DFT results

We ran HSE06 on r2SCAN+rVV10 geometries on Hf0.5Zr0.5O2 in the centrosymmetric orthorhombic Pbcn structure with gadolinium substituting for 3.12% of the cations and fluorine for 1.56% of the anions (cell and ions relaxed to zero stress, single Zr16Hf15GdO63F SQS cell) (remark: not checked against measurements; 4f levels left out) and found that its calculated band gap (counting any defect levels) is 6.21 eV. When polar orthorhombic (Pca21) HfO2 with Sb on 18.8% of the cation sites and compensating vacancies on 4.69% of the O sites (stress-free, one quasi-random Hf26Sb6O61 cell, uniform polarization reversal with the polar and spacer layers swapping roles) is calculated with HSE06 on r2SCAN+rVV10 geometries (remark: another path to the same state is lower), the calculated band gap (at the transition state) is 3.66 eV. When polar orthorhombic Hf0.5Zr0.5O2 containing Ge on 3.12% of cation sites and uncompensated V_O on 1.56% of O sites (stress-free, single Zr16Hf15GeO63 special quasirandom structure, collective polarization reversal through the nonpolar tetragonal intermediate) is calculated with HSE06 on r2SCAN+rVV10 geometries, the calculated band gap (at the transition state) is 3.98 eV. We ran DD-PBE0 on r2SCAN+rVV10 geometries on rutile TiO2 with 2 Al for Ti and 1 O vacancy in 8 formula units (lowest arrangement found, (001) film at -1% biaxial strain, space group Cm) (remark: not checked against measurements) and found that its calculated band gap is 3.79 eV. When wurtzite AlN alloyed with In at 33.3% of the cation sites ((0001)-oriented film at -1% biaxial strain, single Al32In16N48 special quasirandom structure) is calculated with HSE06 on r2SCAN+rVV10 geometries (remark: this method missed its lab check), the calculated band gap (counting any defect levels) is 3.25 eV. We ran HSE06 on r2SCAN+rVV10 geometries on polar orthorhombic Hf0.5Zr0.5O2 (space group Pca2_1) with 12.5% of the cations replaced by Ga and 12.5% by Nb (no applied stress, one quasirandom Hf12Zr12Ga4Nb4O64 supercell, lowest-energy route found for polarity inversion of 32 f.u., path unconstrained) (remark: the saddle is unconfirmed) and found that its calculated band gap (at the transition state) is 4.81 eV. We ran hybrid DFT (HSE06) on polar orthorhombic Hf0.5Zr0.5O2 containing Si on 6.25% of cation sites and uncompensated V_O on 1.56% of O sites (cell and ions relaxed to zero stress, single Hf15Zr15Si2O63 SQS cell) (remark: not checked against measurements; the polar phase is strongly distorted) and found that its calculated band gap (counting any defect levels) is 3.72 eV. We ran DD-PBE0 on r2SCAN+rVV10 geometries on the Ruddlesden-Popper phase Sr3Ti2O7 with 1 Al-for-Ti and 1 Nb-for-Ti substitutions per 2 formula units (lowest arrangement found, stress-free, space group Amm2) (remark: not checked against measurements) and found that its calculated band gap is 3.74 eV. When wurtzite GaN alloyed with La at 8.33% of the cation sites ((0001) film, ε_xx = ε_yy = -3%, single SQS cell (Ga44La4N48), lowest unconstrained switching pathway found, 48 f.u. switched) is calculated with HSE06 on r2SCAN+rVV10 geometries, the calculated band gap (at the transition state) is 2.74 eV. We ran HSE06 on r2SCAN+rVV10 geometries on Y,Sc-codoped polar orthorhombic (Pca2_1) HfO2 with Y on 6.25% and Sc on 6.25% of the cation sites and compensating vacancies on 3.12% of the O sites (fully relaxed, one Hf28Y2Sc2O62 SQS, uniform shift-across (SA) switching path through Pbcm, O passing through the cation planes) and found that its calculated band gap (at the transition state) is 4.88 eV. When sphalerite-structure AlN:(Be,Si) with 12.5 at.% Be and 12.5 at.% Si relative to all cations (cell and ions relaxed to zero stress, single Al36Be6Si6N48 SQS cell) is calculated with DFT (LDA) (remark: the same calculation in HSE06 missed its lab check), the calculated band gap (counting any defect levels) is 2.63 eV. We ran hybrid DFT (HSE06) on GaN:As (wurtzite, 2.08% of anion sites substituted) (Ga48N47As periodic cell, no epitaxial constraint, relaxed lattice) (remark: this method missed its lab check) and found that its calculated band gap (counting any defect levels) is 2.62 eV.